First-principles data

TlGaS2 (thallium gallium sulfide) (#15) was studied in r2SCAN, where its average electron effective mass equals 0.49 m_e.

distorted 1T-NbTe2 was studied in r2SCAN+rVV10, where its flat-surface solar absorptance equals 55 %, its localized surface plasmon resonance quality factor −ε1/ε2 at 633 nm equals 0.00 and its reflectivity at 633 nm equals 42 %.

Within r2SCAN+rVV10, KAlH4 (potassium aluminum hydride) (#88) is found to have a total magnetic moment per atom of 0.00 μB per atom.

Within PBEsol, quasi-harmonic to first order, Cu3Si5P8 (#25) is found to have a PBEsol coefficient of linear thermal expansion (CLTE) at 300 K, averaged over the three axes of 4.4 ×10⁻⁶ K⁻¹, an average αL (PBEsol, 300–1000 K) of 5.6 ×10⁻⁶ K⁻¹, a GGA-PBEsol mean Grüneisen coefficient at 300 K of 0.69 and a thermal pressure coefficient αK_T at 300 K (PBEsol) of 1.36 MPa/K.